Calculated properties

transition-state theory on PBEsol with r2SCAN+rVV10's prefactor predicts that a single Fe adatom at a triangular-microfacet step edge (B step) on the (111) face of Ir (remark: the same calculation in r2SCAN+rVV10 missed its lab check on barriers; the prefactor is assumed, and may be tenfold off) has a rate per path of descending the step by exchange (25 °C) of 0.17 s⁻¹, a rate per path of descending the step by exchange (100 °C) of 77 s⁻¹, a rate per path of descending the step by exchange (250 °C) of 83000 s⁻¹ and a rate per path of descending the step by exchange (400 °C) of 4e+06 s⁻¹.

optB88-vdW//rev-vdW-DF2 gives the formation of TiI3* and SiI* from TiI4* and Si* on the Si/Ti-terminated Ti5Si3 (0001) facet (remark: the same calculation in rev-vdW-DF2 missed its lab check; the program warned about an electronic state; only an estimate, as no saddle converged) an activation barrier from the separately adsorbed reactants of 0.49 eV.

HSE06 gives a silicon–oxygen defect pair (Si_Hf–O_i) in HfZrO4 (hafnium zirconate) (Pc) (polar orthorhombic phase, Hf and Zr in alternate (001) planes, charge -1, spin 1/2, about C1 symmetry, nucleus: Si with 6 O at 1.74 to 2.01 Å, part of the defect, 1.75 Å from the atom with the most spin) (remark: this charge is never the stable one) a net spin on the atom (in its Voronoi cell) of -0.002 electrons, a net s spin on the atom (in its PAW sphere) of -0.002 electrons, a net p spin on the atom (in its PAW sphere) of -0.003 electrons and a net d spin on the atom (in its PAW sphere) of 0.001 electrons.

r2SCAN ΔSCF on HSE06 geometries gives a Si atom (bonded to 3 Si at 2.33 to 2.35 Å and 1 Ge at 2.39 Å; 3.2 Å from the defect's centre; 6.3 Å into the Si0.5Ge0.5 from the interface) at interstitial H (charge +1; 8.3 Å into the Si0.5Ge0.5 from the interface) in a stack of pseudomorphic Si0.5Ge0.5 on Si(001) (remark: atoms' shifts narrowly missed their lab check; one small model of the interface; the frozen core made Si's shifts 12% too large in test molecules) a core-level Si 2p binding-energy shift (relative to the same atom without the defect) of 0.33 eV.

HISS predicts that C_O accompanied by added F near the interface of an a-SiO2 layer on a-InGaZnO4 (model #2) (1.9 Å into the amorphous InGaZnO4 from interface 1) (remark: one site in one model; includes a wider rearrangement of the stack; an unsure charge correction; its depth differs with its charge; not checked against measurements) has a binding energy (positive if bound) relative to a free F atom (Fermi level at the VBM of amorphous InGaZnO4) of 1.45 eV, a binding energy (positive if bound) relative to a free F atom (Fermi level at mid-gap of amorphous InGaZnO4) of 3.23 eV and a binding energy (positive if bound) relative to a free F atom (Fermi level at the CBM of amorphous InGaZnO4) of 5.01 eV.

optB86b-vdW on r2SCAN geometries gives molybdenum diffusing by the vacancy mechanism in TaB2 (tantalum diboride) (P6/mmm) (on Ta's site, paired with a vacancy of Ta) (remark: the same calculation in r2SCAN missed its lab check) an activation energy of diffusion at a fixed vacancy concentration of 5.49 eV.

PBEsol (partly with r2SCAN force constants) + T-matrix and Boltzmann transport gives sodium at an interstitial site in bixbyite diindium trioxide (Ia-3) (charge +1, no free-carrier scattering, 1e20 defects/cm³, 300 K, relaxation-time approximation) (remark: the same calculation in r2SCAN missed its lab check on dopants that give free carriers; the defect's scattering is probably a little low) a phonon frequency (below which 50% of the heat is carried) of 1.4 THz and a phonon mean free path (below which 50% of the heat is carried) of 130 nm.

PBEsol on r2SCAN+rVV10 geometries gives a (101) superlattice of rutile TiO2 and ZrO2 (3 and 1 cation planes in turn, stress-free, space group P21/c, the ideal rutile cell's axes) (remark: this method missed its lab check; the rutile cell can't hold a distortion that may lower it) an optical permittivity along a of 6.54, an optical permittivity along b of 6.71 and an optical permittivity along c of 7.63.

harmonic transition-state theory on RPBE//rev-vdW-DF2 gives the splitting of surface-bound CH3CH2CH2 into surface-bound CH3CHCH2 and one hydrogen adatom on the molybdenum/silicon-terminated (110) face of tetragonal MoSi2 a log10 of the forward rate constant in s⁻¹ (200 °C) of 3.2, a log10 of the forward rate constant in s⁻¹ (300 °C) of 5.1, a log10 of the forward rate constant in s⁻¹ (400 °C) of 6.5 and a log10 of the backward rate constant in s⁻¹ (300 °C, per site at unit coverages) of 6.1.

r2SCAN+rVV10 predicts that a neutral B atom on Ge's site in clean Ge(001)-2×1, strained by −3.0% in its plane (1.20 nm² cell) (remark: this method missed its lab check; includes a rearrangement of the surface) has a segregation energy from the ninth atomic layer to the second atomic layer (negative if favourable) of 0.07 eV.

optB86b-vdW on r2SCAN geometries predicts that niobium diffusing by the vacancy mechanism in Ni3Si (trinickel silicide) (Pm-3m) (on Ni's site, paired with a vacancy of Ni) (remark: not checked against measurements) has a solute-vacancy binding energy (positive if they attract) of 0.36 eV.

B3LYP-D4/C-PCM gives the first transition state in the aqueous cleavage of the Si-N bond of Si(CH3)(OH)2-NHSiH3 (a cluster model of SiCN) by H2PO4⁻ (3 further explicit waters, etchant at 1 mol/L, associative path; at this point: Si-O forms) a Si-N distance (bond to the leaving group) of 1.909 Å, a magnitude of the imaginary frequency of 76 cm-1, a Si-O distance (forming bond) of 2.507 Å and an angle between the forming bond and the bond to the leaving group of 178 degrees.

LAK on r2SCAN geometries gives an O atom (bonded to 2 Ga and 1 Zn; 3.00 Å from the defect) at an O vacancy (charge 0; the missing O was bonded to 1 In, 1 Ga and 2 Zn; nearest metals In at 1.7 Å, Zn at 1.9 Å, Zn at 2.2 Å, Ga at 2.6 Å and In at 3.6 Å) in amorphous In-Ga-Zn oxide (In:Ga:Zn = 3:2:1) (remark: such values missed their lab check; a learned potential made the glass; includes a lasting rearrangement of the glass) a quadrupole coupling C_Q of ¹⁷O of 5.55 MHz.

RPBE//rev-vdW-DF2 predicts that HCOOH(a) → HCOO(a) + H(a) on the Pt(111) facet (remark: not checked against measurements) has a reaction energy (each species adsorbed separately) of 0.12 eV.

RPBE//rev-vdW-DF2 predicts that H loss from adsorbed CH3CH2OH to give CH2CH2OH* and H* on Mo(110) after preadsorption of 2.3 C5H5 per nm² (1.75 nm² cell) (remark: the reactant is unbound in this method, so this means little) has an activation barrier from the adsorbed reactant of 1.03 eV.

HSE06 ΔSCF on r2SCAN geometries gives a Zn atom (neighbours O at 1.92, 1.96, 2.00, 2.17 and 2.43 Å; nearest metal Zn at 2.92 Å; 2.42 Å from the defect) at interstitial H (charge +1; as a hydroxyl; nearest metals Zn at 2.4 Å, Zn at 2.5 Å, In at 2.6 Å, Zn at 2.6 Å and Zn at 3.0 Å) in amorphous In-Zn-O with In:Zn = 2:1 (remark: not checked against measurements; a learned potential made the glass; without the cell's charged background, about 0.2 eV higher per unit of positive charge) a core-level Zn 2p binding-energy shift (relative to its element's mean in the defect-free film) of 0.25 eV.